DFT results

compound & symmetry & system & method & remark & result \\
\hline
AgAu$_2$Sn & Pmm2, no. 25 & +1.2% uniaxial strain along [010] & DFT (LDA) & - & calculated electronic band gap 0.00 eV \\
BiIn$_3$O$_6$ & R3, no. 146 & +2% biaxial strain in the (0001) plane & MACE-MPA-0 (machine-learned potential) & - & E$_{strained}$ − E$_{unstrained}$ 8.540 meV/atom; average in-plane stress (tensile positive) 4.851 GPa \\
PtIr$_7$Ge$_7$Si & Cm, no. 8 & - & DFT-PBEsol & - & DOS near E$_F$ (about ±0.4 eV) 0.375 states/eV per atom \\
In2GaAs2Sb & P-3m1 & - & MACE-MPA-0 (machine-learned potential) & - & elastic modulus C$_{44}$ 33.32 GPa; VRH Poisson's ratio 0.337; polycrystalline P-wave velocity 3.554 km/s; shear sound speed (polycrystalline) 1.763 km/s; Debye temperature from elastic wave velocities 205.1 K \\
InGa$_2$As$_3$ & Imm2, no. 44 & at 2 GPa & DFT-PBEsol & - & calculated E$_g$ (direct) 0.211 eV \\
TaNb$_2$CN$_2$ & Imm2, no. 44 & -2% biaxial strain in the (010) plane & DFT-PBE & - & DOS near E$_F$ (about ±0.2 eV) 0.364 states/eV per atom; E$_{strained}$ − E$_{unstrained}$ 17.90 meV/atom; average in-plane stress (tensile positive) -13.59 GPa \\
α-NaAlH$_4$ & - & -1.5% biaxial strain in the (001) plane & HSE06@PBE & - & calculated electronic band gap 5.75 eV \\
ordered SnSe$_{0.25}$Te$_{0.75}$ & P4/mmm, no. 123 & -3% biaxial strain in the (001) plane & DFT-PBE & doubtful & E$_{strained}$ − E$_{unstrained}$ 23.94 meV/atom \\
CsI & Fm$\bar{3}$m, no. 225 & +1.5% biaxial strain in the (001) plane & DFT-PBEsol & - & direction-averaged hole mass m$_h$ (harmonic mean) 1.184 m₀; E$_{strained}$ − E$_{unstrained}$ 1.763 meV/atom; average in-plane stress (tensile positive) 0.358 GPa \\
LiCuO$_2$ & C2/m, no. 12 & at 10 GPa & PET-OMAD-S+D3(BJ) (machine-learned potential) & - & mean atomic volume 8.0 Å³ per atom \\
W$_2$MoReS$_8$ & P$\bar{6}$m2, no. 187 & at 2 GPa & r²SCAN+D3(BJ) & - & DOS near E$_F$ (about ±0.4 eV) 0.274 states/eV per atom \\
MoPt2-type VNi$_2$ & - & +0.75% biaxial strain in the (010) plane & DFT-PBEsol & - & first-shell Ni bond distance (max.) 2.533 angstrom; strain along the (010) plane normal -0.987 % \\
MgCuPCl & Pmm2, no. 25 & -1.5% uniaxial strain along [100] & DFT-PBEsol & - & DOS near E$_F$ (about ±0.2 eV) 0.244 states/eV per atom; mean carrier speed at the Fermi energy 4.840 10⁵ m/s \\
HfVO$_4$ & R$\bar{3}$m, no. 166 & on the lattice of HfSnO4 & DFT-r2SCAN & - & DOS near E$_F$ (about ±0.2 eV) 0.521 states/eV per atom; spin polarisation near the Fermi level 99.94 %; maximum spin magnetic moment on a single atom 1.240 μB \\
Mg$_3$Cd$_2$ZnSe$_6$ & P1, no. 1 & P1 order with 60% unlike pairs & DFT-PBEsol & - & mean atomic volume 26.2 Å³ per atom \\
PbAl$_2$ZrO$_6$ & P4/mmm, no. 123 & - & SevenNet-0+D3(BJ) (machine-learned potential) & - & elastic modulus C$_{44}$ 106.8 GPa; VRH Poisson's ratio 0.287; polycrystalline P-wave velocity 6.951 km/s; shear sound speed (polycrystalline) 3.801 km/s; Debye temperature from elastic wave velocities 579.6 K \\